Relaxed structures from a DFT study of an O vacancy holding one H in amorphous In-Ti oxide (In:Ti = 5:1)

They can include metastable forms and reference structures, such as a clean host or a free molecule. Learned potentials proposed many of the starting structures, and made any amorphous part.

A periodic cell (HIn50O94Ti10, charge +1), relaxed in r2SCAN:
155
Lattice="12.6806 0 0 0 12.6806 0 0 0 12.6806" pbc="T T T"
O 9.437 2.267 0.051
In 0.097 3.116 0.104
O 8.992 9.411 0.068
O 3.297 0.301 0.301
In 4.861 11.299 0.393
In 5.25 1.658 0.456
O 2.192 3.099 0.565
Ti 3.646 8.077 0.624
In 10.903 8.724 0.707
Ti 12.09 12.225 0.89
O 8.288 12.438 0.861
O 0.134 6.947 1.103
O 12.556 1.354 1.203
In 7.536 4.342 1.201
O 5.409 5.029 1.227
O 2.925 6.419 1.155
O 7.137 2.314 1.353
In 11.027 5.855 1.429
O 4.649 9.473 1.397
Ti 8.746 1.382 1.478
O 7.379 7.474 1.679
O 1.058 11.887 1.686
O 5.645 12.656 1.689
O 12.041 4.011 1.804
O 11.61 10.363 1.815
In 2.129 1.165 1.888
In 3.555 4.354 2.007
O 9.367 4.822 2.003
O 10.582 0.107 2.094
O 4.162 2.318 2.203
O 2.325 8.806 2.249
O 10.377 7.623 2.428
In 6.102 6.386 2.856
In 1.418 6.993 2.886
In 0.835 10.239 2.938
O 8.153 10.311 2.916
O 1.844 4.85 3.048
O 9.351 2.06 3.211
In 8.533 8.218 3.245
In 11.527 1.639 3.26
In 10.2 11.005 3.256
O 0.931 2.318 3.429
O 7.106 4.625 3.368
O 4.393 7.251 3.427
In 5.07 0.675 3.512
Ti 0.184 4.208 3.502
In 3.999 9.368 3.532
O 12.29 5.945 3.682
O 5.227 11.014 3.821
O 2.97 0.655 3.891
In 9.255 4.349 4.056
Ti 6.993 11.153 4.082
O 12.256 11.618 4.106
O 7.205 0.269 4.157
O 0.295 8.631 4.186
O 4.096 4.281 4.332
O 11.243 3.566 4.454
O 9.962 9.166 4.508
O 2.337 10.492 4.49
O 7.15 7.372 4.608
In 11.251 7.497 4.635
In 2.715 2.717 4.77
In 6.093 3.659 4.921
O 2.111 6.912 5.014
O 9.662 11.889 5.116
In 8.845 1.182 5.177
O 9.562 6.136 5.175
O 5.235 1.806 5.291
In 4.18 6.566 5.426
O 11.342 1.173 5.479
O 8.135 3.22 5.526
O 0.963 3.852 5.611
O 4.05 8.737 5.706
O 7.138 10.344 5.718
In 2.593 12.22 5.668
In 1.783 8.883 5.777
Ti 11.809 12.009 5.755
O 5.9 5.442 6.121
In 9.216 10.042 6.255
In 1.147 5.732 6.402
Ti 7.487 6.83 6.387
O 2.748 1.547 6.504
In 11.896 2.909 6.469
O 12.044 6.845 6.54
O 11.3 10.459 6.649
O 4.39 11.712 6.628
O 0.751 12.027 6.695
In 5.407 9.863 6.863
O 8.943 8.001 7.097
In 5.191 0.876 7.217
O 3.275 5.702 7.181
O 8.967 1.36 7.256
In 10.205 6.125 7.303
O 6.255 7.803 7.305
O 8.15 5.43 7.573
In 8.299 3.303 7.769
O 10.746 4.101 7.767
O 1.499 9.068 7.774
O 6.103 2.896 7.864
In 5.021 4.628 7.927
In 0.051 10.442 8.182
O 8.765 10.614 8.171
In 2.325 2.058 8.437
O 0.175 2.459 8.379
O 0.762 5.616 8.58
H 0.291 6.471 8.585
O 6.654 0.2 8.685
In 8.809 12.606 8.769
O 4.131 1.157 9.021
O 5.582 9.882 8.971
O 3.177 3.861 9.12
In 9.233 8.849 9.12
In 2.832 6.006 9.289
O 10.239 6.922 9.349
O 3.687 7.864 9.264
O 11.648 11.876 9.298
In 5.813 7.821 9.403
In 12.008 4.15 9.637
O 5.481 5.749 9.604
O 11.256 9.415 9.647
O 10.041 1.259 9.833
In 12.229 1.021 9.945
In 5.923 1.968 9.959
O 7.909 2.823 9.956
In 2.822 9.461 10.091
O 1.268 10.805 10.065
In 6.067 11.469 10.222
O 7.734 7.925 10.438
O 1.709 1.555 10.453
O 10.061 4.378 10.525
In 11.984 7.594 10.593
O 8.301 11.607 10.581
Ti 9.515 2.626 10.911
In 8.98 6.121 10.903
Ti 11.893 10.815 10.967
O 11.647 2.571 11.142
O 3.943 11 11.072
In 2.785 3.396 11.225
In 2.325 12.382 11.242
O 0.706 4.541 11.278
O 3.18 5.524 11.314
O 5.859 0.509 11.467
O 4.927 3.183 11.569
In 5.327 5.407 11.737
O 0.197 12.336 11.81
O 7.451 5.303 12.03
O 2.517 8.46 11.985
O 12.299 9.346 11.966
In 1.411 6.456 12.185
O 10.509 6.891 12.203
O 5.188 7.548 12.175
O 6.619 10.474 12.15
O 10.613 11.484 12.165
Ti 8.651 11.199 12.278
In 7.056 8.47 12.571

A periodic cell (HIn50O94Ti10, charge +1), relaxed in HSE06:
155
Lattice="12.6806 0 0 0 12.6806 0 0 0 12.6806" pbc="T T T"
O 9.442 2.232 0.003
O 8.962 9.428 0.048
In 0.092 3.103 0.095
O 3.272 0.25 0.305
In 5.269 1.653 0.44
In 4.847 11.296 0.401
O 2.18 3.074 0.541
Ti 3.64 8.064 0.657
In 10.854 8.751 0.698
Ti 12.098 12.224 0.91
O 8.303 12.447 0.856
O 0.156 6.897 1.113
O 12.559 1.347 1.192
In 7.531 4.353 1.206
O 5.409 5.029 1.24
O 2.952 6.414 1.188
O 7.163 2.323 1.314
Ti 8.758 1.389 1.447
In 11.022 5.87 1.43
O 4.608 9.486 1.403
O 7.353 7.52 1.702
O 1.032 11.893 1.729
O 5.63 12.661 1.681
O 12.045 4.026 1.78
O 11.6 10.359 1.82
In 2.133 1.163 1.873
In 3.569 4.33 2.036
O 9.363 4.831 2.005
O 10.606 0.1 2.107
O 4.162 2.294 2.146
O 2.322 8.784 2.278
O 10.367 7.637 2.416
In 6.101 6.396 2.861
In 1.421 6.974 2.898
In 0.822 10.219 2.938
O 8.175 10.313 2.942
O 1.832 4.836 3.035
O 9.347 2.04 3.188
In 11.521 1.632 3.274
In 8.54 8.228 3.254
In 10.214 11.006 3.277
O 0.914 2.323 3.419
O 7.097 4.637 3.364
In 5.068 0.685 3.501
Ti 0.17 4.213 3.47
O 4.443 7.284 3.508
In 3.989 9.384 3.538
O 12.284 5.936 3.678
O 5.243 11.003 3.811
O 2.977 0.671 3.885
O 7.209 0.244 4.129
In 9.255 4.353 4.052
Ti 6.996 11.147 4.079
O 12.244 11.572 4.135
O 0.292 8.612 4.18
O 4.085 4.176 4.276
O 11.243 3.551 4.424
O 9.967 9.157 4.532
O 2.328 10.5 4.479
O 7.19 7.357 4.62
In 11.251 7.484 4.639
In 2.659 2.716 4.764
In 6.073 3.663 4.904
O 2.142 6.93 5.035
O 9.672 11.906 5.119
In 8.814 1.178 5.152
O 9.579 6.121 5.18
O 5.31 1.776 5.291
O 11.393 1.174 5.492
O 8.128 3.217 5.492
In 4.222 6.691 5.523
O 0.952 3.884 5.607
O 4.039 8.81 5.738
O 7.146 10.366 5.723
In 2.599 12.23 5.658
In 1.757 8.903 5.76
Ti 11.821 12.009 5.765
O 5.875 5.434 6.103
In 9.222 10.058 6.263
In 1.159 5.755 6.404
Ti 7.503 6.829 6.382
O 2.727 1.561 6.488
In 11.914 2.925 6.457
O 12.035 6.824 6.528
O 4.389 11.738 6.621
O 11.284 10.506 6.688
O 0.767 11.999 6.678
In 5.42 9.909 6.868
O 8.916 7.997 7.103
In 5.206 0.885 7.208
O 8.91 1.354 7.227
O 3.297 5.733 7.203
In 10.21 6.116 7.309
O 6.227 7.776 7.266
O 8.158 5.412 7.537
In 8.263 3.291 7.737
O 1.429 9.025 7.734
O 10.798 4.117 7.764
O 6.1 2.924 7.87
In 5.021 4.644 7.929
In 0.054 10.43 8.196
O 8.788 10.617 8.185
In 2.338 2.073 8.427
O 0.194 2.463 8.372
O 0.792 5.638 8.577
H 0.322 6.487 8.603
O 6.639 0.197 8.686
In 8.78 12.616 8.761
O 4.151 1.204 8.982
O 5.65 9.884 8.953
O 3.166 3.874 9.125
In 9.23 8.844 9.124
In 2.848 6.02 9.305
O 3.693 7.885 9.298
O 11.708 11.868 9.333
O 10.221 6.923 9.352
In 5.823 7.824 9.361
In 12.021 4.151 9.632
O 5.458 5.768 9.607
O 11.239 9.417 9.668
O 10.056 1.261 9.783
In 12.247 1.029 9.916
O 7.924 2.799 9.934
In 5.924 1.977 9.951
O 1.279 10.763 10.083
In 2.817 9.435 10.179
In 6.061 11.471 10.228
O 1.723 1.516 10.427
O 7.723 7.917 10.431
O 10.062 4.365 10.52
In 11.977 7.599 10.609
O 8.284 11.644 10.593
Ti 9.532 2.61 10.875
In 8.988 6.112 10.915
Ti 11.884 10.81 10.986
O 11.656 2.559 11.121
O 3.946 10.996 11.072
In 2.787 3.395 11.22
O 0.708 4.523 11.271
O 3.176 5.522 11.324
In 2.306 12.357 11.252
O 5.833 0.521 11.446
O 4.926 3.188 11.56
In 5.322 5.417 11.75
O 0.198 12.291 11.841
O 7.447 5.316 12.039
O 2.507 8.43 12.031
O 12.271 9.338 11.979
In 1.412 6.427 12.203
O 10.496 6.898 12.214
O 5.18 7.54 12.234
O 6.607 10.483 12.154
O 10.598 11.472 12.157
Ti 8.64 11.214 12.271
In 7.039 8.479 12.571

A periodic cell (HIn50O94Ti10, charge +1), relaxed in r2SCAN:
155
Lattice="12.6806 0 0 0 12.6806 0 0 0 12.6806" pbc="T T T"
O 9.475 2.255 0.032
In 0.088 3.106 0.114
O 9.012 9.353 0.071
O 3.301 0.307 0.322
In 4.877 11.29 0.435
In 5.251 1.657 0.455
O 2.198 3.097 0.591
Ti 3.614 8.107 0.59
In 10.969 8.672 0.653
O 8.327 12.416 0.823
Ti 12.111 12.183 0.867
O 2.908 6.455 1.122
O 0.111 6.995 1.1
O 12.596 1.331 1.204
In 7.499 4.373 1.222
O 5.379 5.054 1.231
O 7.152 2.327 1.303
Ti 8.744 1.38 1.441
O 4.634 9.458 1.413
In 11.023 5.837 1.451
O 7.32 7.472 1.706
O 1.064 11.845 1.65
O 5.67 12.664 1.702
O 12.017 3.972 1.823
O 11.585 10.329 1.798
In 2.126 1.175 1.896
In 3.543 4.352 2.011
O 9.345 4.812 2.007
O 10.614 0.09 2.056
O 4.189 2.329 2.213
O 2.304 8.808 2.236
O 10.345 7.627 2.399
In 6.053 6.397 2.904
In 1.405 7 2.901
In 0.818 10.23 2.94
O 8.119 10.314 2.925
O 1.825 4.875 3.023
In 11.512 1.675 3.204
O 9.332 2.024 3.182
In 8.512 8.216 3.24
In 10.171 11 3.223
O 0.93 2.336 3.443
O 7.061 4.628 3.389
O 4.302 7.204 3.444
In 5.071 0.697 3.517
Ti 0.174 4.226 3.539
In 3.984 9.341 3.541
O 12.231 5.947 3.613
O 5.205 10.997 3.826
O 2.966 0.664 3.885
In 9.225 4.357 4.058
Ti 6.967 11.14 4.111
O 12.238 11.588 4.093
O 7.184 0.255 4.185
O 0.289 8.615 4.165
O 11.209 3.567 4.438
O 4.063 4.289 4.363
O 9.945 9.179 4.497
O 2.322 10.48 4.491
O 7.106 7.404 4.618
In 11.217 7.503 4.591
In 2.674 2.738 4.798
In 6.072 3.677 4.98
O 9.512 6.156 5.138
O 2.006 6.851 5.084
O 9.662 11.874 5.11
In 8.84 1.173 5.171
O 5.229 1.812 5.304
O 11.318 1.169 5.437
In 4.07 6.478 5.435
O 8.125 3.21 5.519
O 0.908 3.909 5.607
In 2.594 12.22 5.65
O 4.023 8.69 5.7
Ti 11.779 12.009 5.726
In 1.774 8.848 5.763
O 7.119 10.349 5.757
O 5.852 5.467 6.162
In 9.218 10.035 6.261
In 11.871 2.893 6.45
Ti 7.451 6.852 6.399
O 2.739 1.551 6.507
O 11.955 6.912 6.492
In 1.018 5.757 6.577
O 4.375 11.706 6.63
O 11.313 10.477 6.693
O 0.741 12.071 6.662
In 5.36 9.837 6.866
O 8.926 8.01 7.099
In 5.178 0.877 7.22
O 3.22 5.672 7.233
O 8.936 1.345 7.254
In 10.184 6.116 7.268
O 6.255 7.849 7.351
O 8.132 5.443 7.54
O 10.67 4.061 7.715
In 8.303 3.313 7.762
O 1.602 9.141 7.764
O 6.084 2.916 7.877
In 4.981 4.661 8.007
In 0.168 10.522 8.135
O 8.797 10.609 8.188
In 2.324 2.067 8.444
O 0.161 2.42 8.353
O 6.626 0.163 8.686
O 0.612 5.601 8.659
In 8.768 12.61 8.777
O 4.122 1.136 9.027
O 5.344 9.861 9.024
In 9.234 8.839 9.133
O 3.187 3.844 9.158
In 2.586 5.96 9.299
O 10.228 6.912 9.316
O 3.648 7.726 9.33
O 11.715 11.861 9.303
In 5.773 7.779 9.431
In 12.027 4.165 9.592
O 5.669 5.702 9.646
O 10.059 1.205 9.85
O 11.266 9.371 9.805
O 7.926 2.78 9.946
In 12.247 1.04 9.951
In 5.916 1.972 9.957
In 2.964 9.496 9.973
O 1.35 10.811 10.036
In 6.028 11.459 10.236
In 12.059 7.413 10.357
O 7.73 7.935 10.432
O 1.715 1.564 10.463
O 10.052 4.376 10.479
O 8.274 11.564 10.575
Ti 9.538 2.614 10.893
In 8.988 6.118 10.91
Ti 11.903 10.827 10.893
O 11.651 2.602 11.117
O 3.962 11.012 11.131
In 2.79 3.396 11.252
O 0.705 4.538 11.335
O 3.177 5.521 11.302
In 2.337 12.387 11.255
O 5.872 0.511 11.467
O 4.935 3.181 11.579
In 5.311 5.419 11.733
O 0.185 12.37 11.779
O 2.44 8.56 11.981
O 7.447 5.388 12.08
O 5.149 7.585 12.136
O 12.607 9.478 12.116
O 10.637 11.349 12.11
In 1.393 6.428 12.197
O 10.566 6.867 12.169
H 0.869 9.189 12.206
O 6.631 10.443 12.176
Ti 8.613 11.133 12.27
In 7.062 8.416 12.567

A periodic cell (HIn50O94Ti10, charge +1), relaxed in HSE06:
155
Lattice="12.6806 0 0 0 12.6806 0 0 0 12.6806" pbc="T T T"
In 0.092 3.09 0.107
O 8.989 9.377 0.059
O 3.281 0.269 0.324
In 5.257 1.657 0.438
In 4.864 11.293 0.435
O 2.199 3.079 0.57
Ti 3.6 8.096 0.632
In 10.92 8.69 0.658
O 8.344 12.426 0.821
Ti 12.125 12.18 0.886
O 2.913 6.447 1.144
O 0.117 6.96 1.106
O 12.61 1.324 1.2
In 7.493 4.373 1.22
O 5.377 5.053 1.237
O 7.17 2.33 1.268
Ti 8.751 1.389 1.411
O 4.582 9.482 1.417
In 11.014 5.847 1.453
O 7.307 7.522 1.72
O 1.044 11.84 1.687
O 5.648 12.674 1.692
O 12.029 3.994 1.793
O 11.58 10.32 1.807
In 2.132 1.175 1.885
In 3.552 4.339 2.032
O 9.339 4.811 2.006
O 10.649 0.076 2.067
O 4.193 2.32 2.175
O 2.3 8.781 2.273
O 10.333 7.631 2.399
In 6.066 6.407 2.896
In 1.391 6.981 2.91
O 1.813 4.86 3.015
In 0.809 10.211 2.951
O 8.143 10.32 2.952
In 11.511 1.658 3.219
O 9.33 1.991 3.154
In 10.188 10.999 3.243
In 8.517 8.23 3.251
O 0.917 2.341 3.435
O 7.053 4.636 3.379
In 5.072 0.709 3.508
Ti 0.16 4.224 3.506
O 4.349 7.226 3.486
O 12.222 5.935 3.616
In 3.978 9.35 3.552
O 5.226 10.979 3.815
O 2.975 0.681 3.877
In 9.226 4.365 4.054
Ti 6.97 11.133 4.115
O 12.23 11.55 4.12
O 7.179 0.233 4.174
O 0.285 8.595 4.168
O 4.053 4.236 4.333
O 11.207 3.546 4.401
O 9.953 9.171 4.521
O 2.319 10.485 4.49
O 7.142 7.389 4.621
In 11.215 7.488 4.602
In 2.632 2.749 4.791
In 6.059 3.684 4.962
In 8.814 1.169 5.148
O 9.527 6.141 5.144
O 2.026 6.856 5.096
O 9.674 11.889 5.111
O 5.283 1.797 5.303
O 11.359 1.17 5.446
O 8.123 3.207 5.484
In 4.094 6.541 5.476
O 0.89 3.93 5.597
In 2.605 12.234 5.639
O 4.02 8.725 5.718
In 1.764 8.855 5.75
Ti 11.786 12.013 5.733
O 7.128 10.36 5.76
O 5.841 5.459 6.144
In 9.227 10.046 6.273
In 11.881 2.907 6.439
Ti 7.463 6.851 6.391
O 2.715 1.569 6.487
O 11.945 6.88 6.487
In 1.025 5.767 6.576
O 4.382 11.725 6.616
O 0.758 12.059 6.646
O 11.302 10.529 6.727
In 5.373 9.863 6.867
O 8.91 8.008 7.105
In 5.204 0.882 7.208
O 8.893 1.339 7.226
O 3.249 5.697 7.247
In 10.183 6.108 7.278
O 6.242 7.824 7.314
O 8.135 5.432 7.511
In 8.29 3.305 7.733
O 10.688 4.061 7.706
O 1.519 9.093 7.729
O 6.096 2.945 7.883
In 4.991 4.674 8.008
In 0.192 10.541 8.13
O 8.817 10.612 8.201
O 0.176 2.427 8.347
In 2.34 2.086 8.43
O 0.651 5.576 8.646
O 6.625 0.172 8.688
In 8.757 12.618 8.768
O 4.147 1.185 8.981
O 5.459 9.866 9
In 9.219 8.834 9.14
O 3.185 3.856 9.161
In 2.603 5.977 9.299
O 10.213 6.913 9.325
O 11.76 11.855 9.328
O 3.651 7.762 9.353
In 5.785 7.792 9.387
In 12.049 4.168 9.586
O 5.633 5.733 9.65
O 10.076 1.212 9.806
In 12.264 1.047 9.927
In 5.924 1.983 9.947
O 7.947 2.769 9.931
O 11.214 9.376 9.86
In 2.925 9.455 10.096
O 1.344 10.773 10.052
In 6.035 11.466 10.236
O 1.732 1.529 10.432
In 12.033 7.43 10.392
O 7.72 7.927 10.436
O 10.068 4.371 10.482
O 8.268 11.6 10.589
Ti 9.558 2.607 10.861
In 8.992 6.108 10.922
Ti 11.891 10.823 10.904
O 11.666 2.591 11.101
O 3.958 11.007 11.119
In 2.794 3.405 11.244
O 0.716 4.518 11.335
O 3.17 5.532 11.301
In 2.32 12.372 11.262
O 5.84 0.522 11.445
O 4.933 3.188 11.569
In 5.303 5.436 11.741
O 0.192 12.334 11.804
O 2.42 8.54 12.037
O 7.442 5.386 12.081
O 12.567 9.451 12.124
O 10.63 11.351 12.104
In 1.387 6.399 12.214
O 10.541 6.877 12.191
O 5.135 7.581 12.208
O 6.622 10.459 12.179
H 0.818 9.167 12.252
Ti 8.612 11.152 12.264
In 7.046 8.435 12.566
O 9.475 2.231 12.668

A periodic cell (HIn50O94Ti10, charge +1), relaxed in r2SCAN:
155
Lattice="12.6806 0 0 0 12.6806 0 0 0 12.6806" pbc="T T T"
H 11.471 4.702 0.004
O 9.473 2.351 0.075
O 9.041 9.435 0.136
In 12.635 3.293 0.237
O 3.33 0.397 0.331
In 5.256 1.682 0.486
In 4.941 11.317 0.459
O 2.095 3.265 0.621
Ti 3.664 8.066 0.645
In 11.034 8.624 0.579
Ti 12.172 12.222 0.848
O 8.364 12.472 0.824
O 0.01 1.354 1.106
O 0.129 6.946 1.132
In 7.52 4.397 1.233
O 7.154 2.348 1.345
O 5.403 5.055 1.273
O 3 6.43 1.262
In 10.98 5.771 1.429
O 4.588 9.489 1.426
Ti 8.762 1.425 1.463
O 5.705 0.011 1.731
O 7.3 7.492 1.702
O 11.62 10.316 1.735
O 1.096 11.864 1.679
In 2.116 1.227 1.901
O 10.662 0.135 2.04
In 3.533 4.378 2.095
O 9.299 4.853 2.12
O 4.148 2.349 2.218
O 11.879 3.672 2.223
O 2.301 8.758 2.289
O 10.406 7.615 2.425
In 6.073 6.399 2.933
In 0.807 10.195 2.893
O 8.127 10.334 2.915
In 1.373 6.965 2.966
O 1.757 4.85 3.064
In 10.187 11.004 3.15
In 11.536 1.711 3.192
O 9.352 2.05 3.231
In 8.545 8.229 3.177
O 7.052 4.629 3.433
In 5.091 0.709 3.536
O 4.371 7.268 3.539
O 0.97 2.279 3.568
In 3.963 9.371 3.569
Ti 0.137 4.18 3.738
O 12.245 5.937 3.704
O 5.207 11.004 3.843
O 3.009 0.645 3.889
O 12.225 11.558 4.032
In 9.227 4.313 4.117
Ti 6.976 11.15 4.112
O 7.185 0.263 4.229
O 0.255 8.608 4.185
O 4.044 4.289 4.375
O 9.939 9.183 4.485
O 2.287 10.479 4.497
O 7.149 7.425 4.623
In 11.183 7.491 4.576
O 11.182 3.65 4.727
In 2.715 2.699 4.835
In 6.05 3.674 4.976
O 2.01 6.861 5.14
O 9.662 11.877 5.055
In 8.868 1.176 5.196
O 9.514 6.149 5.168
O 5.212 1.816 5.331
O 11.322 1.162 5.421
In 4.096 6.574 5.512
O 8.086 3.185 5.574
Ti 11.759 12.001 5.647
In 2.631 12.224 5.63
O 0.956 3.856 5.73
O 7.115 10.344 5.75
O 3.939 8.755 5.798
In 1.706 8.87 5.756
O 5.832 5.468 6.155
In 9.217 10.05 6.23
Ti 7.422 6.878 6.389
O 2.805 1.532 6.569
In 11.878 2.816 6.568
In 1.108 5.706 6.613
O 11.946 6.906 6.615
O 11.321 10.498 6.63
O 0.763 12.102 6.583
O 4.371 11.699 6.669
In 5.382 9.861 6.902
O 8.864 8.01 7.091
In 10.063 5.994 7.228
In 5.154 0.869 7.267
O 9.046 1.37 7.292
O 3.237 5.694 7.275
O 6.173 7.824 7.328
O 8.055 5.392 7.561
O 1.115 8.947 7.731
In 8.216 3.258 7.809
O 10.829 4.132 7.812
O 6.038 2.885 7.907
In 5.003 4.65 7.986
O 8.803 10.63 8.15
In 0.157 10.775 8.123
O 0.208 2.47 8.431
In 2.333 2.073 8.492
In 12.243 7.743 8.595
O 6.679 0.207 8.716
O 0.71 5.95 8.76
In 8.863 12.609 8.809
O 5.534 9.893 9.036
O 4.108 1.1 9.102
In 9.253 8.875 9.12
O 3.192 3.866 9.189
O 10.326 6.948 9.183
O 3.603 7.895 9.263
O 11.676 11.995 9.296
In 2.789 5.998 9.388
In 5.776 7.835 9.443
O 11.389 9.458 9.435
O 5.467 5.783 9.645
In 12.038 4.285 9.658
O 10.018 1.266 9.952
In 5.905 1.953 10.007
O 7.879 2.829 9.976
O 1.4 10.852 9.95
In 12.242 1.081 10.073
In 2.905 9.476 10.268
In 6.14 11.46 10.271
O 10.015 4.423 10.409
O 7.784 7.933 10.411
O 1.73 1.615 10.52
O 8.349 11.501 10.562
Ti 9.511 2.697 10.924
In 9.075 6.182 10.922
Ti 12.014 10.727 10.926
O 11.682 2.702 11.135
O 0.797 4.698 11.202
O 3.966 11.006 11.212
In 2.411 12.456 11.248
In 2.766 3.421 11.301
O 3.234 5.553 11.401
O 5.885 0.493 11.512
O 4.923 3.185 11.604
In 5.363 5.417 11.778
O 0.287 12.281 11.768
O 12.45 9.327 11.864
O 7.474 5.345 12.042
O 2.45 8.321 12.009
O 10.693 11.44 12.099
O 5.2 7.607 12.155
O 6.655 10.466 12.186
Ti 8.769 11.191 12.281
In 1.464 6.34 12.382
O 10.326 6.892 12.356
In 7.132 8.46 12.56

A periodic cell (HIn50O94Ti10, charge +1), relaxed in HSE06:
155
Lattice="12.6806 0 0 0 12.6806 0 0 0 12.6806" pbc="T T T"
O 9.459 2.299 0.004
O 9.013 9.445 0.108
In 12.633 3.286 0.214
O 3.301 0.35 0.339
In 4.917 11.315 0.447
In 5.258 1.666 0.467
O 2.086 3.28 0.591
In 10.975 8.637 0.592
Ti 3.655 8.058 0.668
O 8.379 12.468 0.836
Ti 12.167 12.234 0.871
O 0.019 1.365 1.104
In 7.505 4.398 1.242
O 0.15 6.833 1.183
O 7.165 2.348 1.306
O 5.406 5.051 1.281
O 3.047 6.43 1.303
Ti 8.762 1.43 1.425
In 10.959 5.745 1.367
O 4.532 9.51 1.423
O 5.68 0.006 1.716
O 7.282 7.531 1.727
O 1.057 11.864 1.707
O 11.593 10.305 1.753
In 2.111 1.224 1.894
O 10.696 0.145 2.06
In 3.552 4.344 2.105
O 9.299 4.825 2.108
O 4.132 2.314 2.156
O 11.92 3.739 2.199
O 2.288 8.737 2.315
O 10.412 7.576 2.431
In 6.059 6.412 2.937
In 0.788 10.18 2.895
O 8.154 10.322 2.934
In 1.393 6.951 3.011
O 1.781 4.842 3.065
In 11.521 1.759 3.198
O 9.344 2.036 3.195
In 8.561 8.223 3.187
In 10.195 11.019 3.171
O 7.046 4.653 3.427
In 5.09 0.707 3.523
O 0.957 2.28 3.566
O 4.433 7.325 3.648
In 3.946 9.397 3.567
Ti 0.167 4.198 3.724
O 5.229 10.99 3.831
O 3.017 0.655 3.887
O 12.325 5.932 3.862
In 9.236 4.319 4.11
Ti 6.986 11.141 4.097
O 12.213 11.52 4.062
O 7.203 0.234 4.179
O 0.257 8.607 4.197
O 4.056 4.165 4.301
O 9.939 9.169 4.508
O 2.28 10.494 4.479
O 7.2 7.392 4.636
In 11.19 7.491 4.588
O 11.192 3.588 4.671
In 2.684 2.691 4.826
In 6.034 3.677 4.95
O 9.671 11.888 5.058
In 8.846 1.173 5.165
O 9.556 6.124 5.181
O 2.074 6.916 5.181
O 5.296 1.778 5.323
O 11.351 1.151 5.46
O 8.083 3.184 5.529
In 2.636 12.231 5.623
O 0.97 3.893 5.727
In 4.17 6.759 5.661
O 7.128 10.369 5.748
Ti 11.767 12.002 5.657
In 1.686 8.914 5.758
O 3.92 8.868 5.848
O 5.806 5.447 6.148
In 9.218 10.064 6.239
Ti 7.436 6.867 6.383
O 2.797 1.543 6.549
In 11.929 2.829 6.542
In 1.113 5.749 6.596
O 11.943 6.938 6.632
O 0.779 12.058 6.578
O 11.3 10.54 6.664
O 4.375 11.73 6.659
In 5.408 9.921 6.907
O 8.807 8.007 7.097
In 10.079 5.982 7.236
In 5.163 0.883 7.251
O 8.947 1.358 7.258
O 3.251 5.746 7.305
O 6.111 7.787 7.262
O 8.078 5.363 7.522
O 1.091 8.967 7.72
In 8.136 3.235 7.765
O 10.984 4.196 7.786
O 6.008 2.909 7.905
In 4.976 4.662 7.991
In 0.148 10.777 8.14
O 8.824 10.626 8.168
O 0.235 2.435 8.411
In 2.346 2.079 8.48
In 12.238 7.753 8.596
O 6.657 0.201 8.719
O 0.732 5.993 8.756
In 8.823 12.618 8.797
O 5.637 9.886 9.006
O 4.125 1.144 9.06
In 9.249 8.866 9.123
O 3.167 3.883 9.183
O 10.31 6.959 9.171
O 3.615 7.913 9.319
O 11.709 11.985 9.338
In 2.783 6.018 9.407
In 5.786 7.833 9.387
O 11.386 9.446 9.46
O 5.466 5.796 9.645
In 12.06 4.288 9.653
O 10.029 1.291 9.867
O 7.876 2.806 9.945
In 12.257 1.087 10.043
In 5.897 1.948 10.002
O 1.365 10.805 10
In 2.857 9.444 10.341
In 6.138 11.454 10.275
O 10.007 4.415 10.373
O 7.776 7.919 10.403
O 1.752 1.582 10.504
O 8.335 11.555 10.583
Ti 9.516 2.686 10.867
In 9.069 6.168 10.922
Ti 12.012 10.717 10.95
O 11.69 2.696 11.102
O 0.8 4.699 11.191
O 3.942 10.994 11.196
In 2.771 3.412 11.285
In 2.371 12.428 11.277
O 3.239 5.54 11.405
O 5.845 0.487 11.493
O 4.92 3.178 11.592
In 5.361 5.425 11.784
O 0.27 12.266 11.798
O 12.406 9.332 11.905
O 2.425 8.275 12.049
O 7.468 5.349 12.053
O 10.675 11.439 12.105
O 5.187 7.595 12.226
O 6.63 10.465 12.18
Ti 8.774 11.207 12.277
In 1.495 6.274 12.441
O 10.303 6.903 12.355
H 11.415 4.653 12.622
In 7.11 8.47 12.567
